{"formula": "Li₂Co(CO₃)₂·4H₂O", "sg": "C2/c, No. 15", "xc": "r2SCAN+U+rVV10", "lithium electric field gradient (Vzz) [×10²¹ V/m²]": 0.084, "lithium electric field gradient (EFG) asymmetry parameter": 0.50, "modulus of the lithium nuclear quadrupole coupling e²Qq/h [MHz]": 0.082, "position of the highest-frequency peak in the lithium NQR spectrum [MHz]": 0.042, "cobalt electric field gradient (Vzz) [×10²¹ V/m²]": -7.04, "cobalt electric field gradient (EFG) asymmetry parameter": 0.52}